crystal; case; functional; remark; energy barrier for permeation from the gas phase to the highest saddle point on the most favourable path through the glass, median across 5 simulation cells [eV]; 5-cell median of the bottleneck energy on the easiest diffusion path through the glass, relative to the most stable site [eV]
amorphous As2Se3; one N2 molecule; rev-vdW-DF2 on r²SCAN+rVV10 geometries; "not checked against measurements; a learned potential made the glass; in some cells one of the path's saddles is unconfirmed, so the barrier may be too low, or a lower path may be missing, or the top is approximate, as no saddle converged, or what the saddle joins is unconfirmed, or the barrier is only a lower bound for its path"; 0.73; 0.80